First-principles data

Crystal  System  Method  Remark  Result
AlBr2I_ad → AlBr2_ad + I_ad on Al-terminated γ-TiAl (110)  -  harmonic transition-state theory on optB88-vdW//rev-vdW-DF2  the same calculation in rev-vdW-DF2 missed its lab check on barriers; the saddle is mainly another motion than the bond's breaking  log10 k_f(200 °C) in s⁻¹ 11.6; log10 k_f(300 °C) in s⁻¹ 11.8; log10 k_f(400 °C) in s⁻¹ 11.8; log10 k_b (s⁻¹ per site, unit coverages) at 300 °C 11.2; log₁₀ of the surface reaction probability per collision from the gas phase at 300 °C 0.0
AlH2(CH2CHCH2)(ads) → AlH2(ads) + CH2CHCH2(ads) on mixed-terminated (Al/Rh) RhAl(110)  -  harmonic transition-state theory on rev-vdW-DF2  this method missed its lab check on barriers  log10 k_f(200 °C) in s⁻¹ 7.6; log10 k_f(300 °C) in s⁻¹ 8.1; log10 k_f(400 °C) in s⁻¹ 8.5; log10 k_b (s⁻¹ per site, unit coverages) at 300 °C 7.9; log₁₀ of the surface reaction probability per collision from the gas phase at 300 °C 0.0
the reaction SiC* → C* + Si* on Mo(110)  -  harmonic transition-state theory on RPBE//rev-vdW-DF2  -  log10 k_f(200 °C) in s⁻¹ 9.8; log10 k_f(300 °C) in s⁻¹ 10.4; log10 k_f(400 °C) in s⁻¹ 10.8; log10 k_b (s⁻¹ per site, unit coverages) at 300 °C 8.3
reaction Sc(acac)3* → Sc(acac)2* + acac* on Al/Sc-terminated Al3Sc(111)  acac: acetylacetonate  harmonic transition-state theory on optB88-vdW//rev-vdW-DF2  the same calculation in rev-vdW-DF2 missed its lab check on barriers; DFT didn't follow the whole path  log10 k_f(200 °C) in s⁻¹ 6.9; log10 k_f(300 °C) in s⁻¹ 7.9; log10 k_f(400 °C) in s⁻¹ 8.7; log10 k_b (s⁻¹ per site, unit coverages) at 300 °C 8.3; log₁₀ of the surface reaction probability per collision from the gas phase at 300 °C 0.0
conversion of adsorbed CH2CHCHCO and adsorbed oxygen into adsorbed CHCHCHCO and adsorbed OH on Rh(211)  -  harmonic transition-state theory on rev-vdW-DF2  this method missed its lab check on barriers  base-10 logarithm of the per-site forward rate constant in s⁻¹ at 200 °C and unit coverages 0.7; base-10 logarithm of the per-site forward rate constant in s⁻¹ at 300 °C and unit coverages 2.8; base-10 logarithm of the per-site forward rate constant in s⁻¹ at 400 °C and unit coverages 4.2; log10 k_b (s⁻¹ per site, unit coverages) at 300 °C 0.9
the reaction SiHF* → SiH* + F* on Ru(0001)  -  harmonic transition-state theory on r²SCAN+rVV10//rev-vdW-DF2  the same calculation in rev-vdW-DF2 missed its lab check on barriers; a bond is so stretched that an adsorbate may be little more than its pieces; the barrier may be far too high, as the path may not begin at the reactant's lowest pose  log10 k_f(200 °C) in s⁻¹ -4.1; log10 k_f(300 °C) in s⁻¹ -1.1; log10 k_f(400 °C) in s⁻¹ 1.0
dissociation of adsorbed CH2 into CH* and H* on Si-terminated NiSi2(111)  -  harmonic transition-state theory on RPBE//rev-vdW-DF2  -  log10 k_f(200 °C) in s⁻¹ -1.8; log10 k_f(300 °C) in s⁻¹ 0.7; log10 k_f(400 °C) in s⁻¹ 2.6; log10 k_b (s⁻¹ per site, unit coverages) at 300 °C 4.4
the reaction CH2C(CH2)OH* → CH2C(CH)OH* + H* on Ni(111)  -  harmonic transition-state theory on optB88-vdW//rev-vdW-DF2  the same calculation in rev-vdW-DF2 missed its lab check on barriers  log10 k_f(200 °C) in s⁻¹ 8.1; log10 k_f(300 °C) in s⁻¹ 9.0; log10 k_f(400 °C) in s⁻¹ 9.6; log10 k_b (s⁻¹ per site, unit coverages) at 300 °C 7.9
reaction between surface-bound TaNBr4 and one hydrogen adatom to give TaNBr3 and HBr, both adsorbed, on the N-terminated (10-11) face of epsilon-phase TaN  -  harmonic transition-state theory on optB88-vdW//rev-vdW-DF2  the same calculation in rev-vdW-DF2 missed its lab check on barriers; close to its periodic image, so may depend on the cell's size; the barrier may be far too high, as the path may not begin at the reactant's lowest pose; only an estimate, as no saddle converged  base-10 logarithm of the per-site forward rate constant in s⁻¹ at 200 °C and unit coverages -23.2; base-10 logarithm of the per-site forward rate constant in s⁻¹ at 300 °C and unit coverages -16.9; base-10 logarithm of the per-site forward rate constant in s⁻¹ at 400 °C and unit coverages -12.4; log10 k_b (s⁻¹ per site, unit coverages) at 300 °C -5.2
reaction Co(tmeda)Cl2* → CoCl2* + tmeda* on Co/Si-terminated CoSi(100)  tmeda: tetramethylethylenediamine  harmonic transition-state theory on RPBE//rev-vdW-DF2  no saddle, and the path may rise further  log10 k_f(200 °C) in s⁻¹ 13.0; log10 k_f(300 °C) in s⁻¹ 13.1; log10 k_f(400 °C) in s⁻¹ 13.1; log10 k_b (s⁻¹ per site, unit coverages) at 300 °C 11.2; log₁₀ of the surface reaction probability per collision from the gas phase at 300 °C 0.0
CH2CHCH* → CHCHCH* + H* on the Al-terminated θ-CuAl2(001) surface  -  harmonic transition-state theory on rev-vdW-DF2  this method missed its lab check on barriers  log10 k_f(200 °C) in s⁻¹ 2.8; log10 k_f(300 °C) in s⁻¹ 4.6; log10 k_f(400 °C) in s⁻¹ 5.9; log10 k_b (s⁻¹ per site, unit coverages) at 300 °C 6.0
conversion of adsorbed NH2 and adsorbed oxygen into adsorbed NH and adsorbed OH on Co(0001)  -  harmonic transition-state theory on RPBE//rev-vdW-DF2  -  base-10 logarithm of the per-site forward rate constant in s⁻¹ at 200 °C and unit coverages 4.7; base-10 logarithm of the per-site forward rate constant in s⁻¹ at 300 °C and unit coverages 6.1; base-10 logarithm of the per-site forward rate constant in s⁻¹ at 400 °C and unit coverages 7.1; log10 k_b (s⁻¹ per site, unit coverages) at 300 °C 5.6
the reaction SiFI* → SiI* + F* on Si-terminated C54-TiSi2(111)  -  harmonic transition-state theory on r²SCAN+rVV10//rev-vdW-DF2  the same calculation in rev-vdW-DF2 missed its lab check on barriers  log10 k_f(200 °C) in s⁻¹ 3.0; log10 k_f(300 °C) in s⁻¹ 4.7; log10 k_f(400 °C) in s⁻¹ 5.9; log10 k_b (s⁻¹ per site, unit coverages) at 300 °C 7.5
reaction CH3CH* → CH3* + CH* on Ni-terminated δ-Ni2Si(100) (axes b < a < c)  -  harmonic transition-state theory on optB88-vdW//rev-vdW-DF2  the same calculation in rev-vdW-DF2 missed its lab check on barriers  log10 k_f(200 °C) in s⁻¹ -0.2; log10 k_f(300 °C) in s⁻¹ 2.2; log10 k_f(400 °C) in s⁻¹ 3.8; log10 k_b (s⁻¹ per site, unit coverages) at 300 °C 5.2
reaction Ni(CH2CHCH2)(Cp)* + H* → Ni(CH2CHCH2)* + CpH* on Al/Ni-terminated NiAl(110)  -  harmonic transition-state theory on optB88-vdW//rev-vdW-DF2  the same calculation in rev-vdW-DF2 missed its lab check on barriers; the path may rise further; only an estimate, as no saddle converged  base-10 logarithm of the per-site forward rate constant in s⁻¹ at 200 °C and unit coverages -6.7; base-10 logarithm of the per-site forward rate constant in s⁻¹ at 300 °C and unit coverages -3.4; base-10 logarithm of the per-site forward rate constant in s⁻¹ at 400 °C and unit coverages -1.1; log10 k_b (s⁻¹ per site, unit coverages) at 300 °C -5.9
surface reaction SiH2N(C(CH3)(NCH3))(CH3)(ads) → SiHN(C(CH3)(NCH3))(CH3)(ads) + H(ads) on RhSi(011) (MnP structure, Si termination, b < a < c)  -  harmonic transition-state theory on optB88-vdW//rev-vdW-DF2  the same calculation in rev-vdW-DF2 missed its lab check on barriers  log10 k_f(200 °C) in s⁻¹ 11.3; log10 k_f(300 °C) in s⁻¹ 11.7; log10 k_f(400 °C) in s⁻¹ 11.9; log10 k_b (s⁻¹ per site, unit coverages) at 300 °C 9.7